DFT results

crystal, symmetry, system, theory, result
CrTi₅, "P6̄2m, No. 189", -, TM, DOS within ~0.4 eV of EF 1.419 states/eV per atom; spin polarization near the Fermi level 18.88 %; largest single-site spin moment (m_max) 2.595 Bohr magnetons
CoPt₃Fe₂, "P4/mmm, No. 123", -, EAM (force field), C44 91.27 GPa; highest Γ-point phonon frequency of the simulation cell 239.2 cm⁻¹; ν_VRH 0.375; polycrystalline P-wave velocity 4.291 km/s; shear sound speed (polycrystalline) 1.921 km/s; Debye characteristic temperature from elastic data 275.5 K
Ti3Nb3Si2, P21/m, 2 + 2 superlattice, r2SCAN, crystallographic density Dx 6.162 g/cm³; mean distance to the closest neighbouring atom 2.670 Å; length of lattice vector a 5.280 Å; cell parameter along the b axis 5.382 Å; length of lattice vector c 9.076 Å; lattice angle β of the conventional cell 90.10 degrees
PtCo₃, "I4/mmm, No. 139", -, HSE06, net magnetic moment μ 1.54 μ_B/atom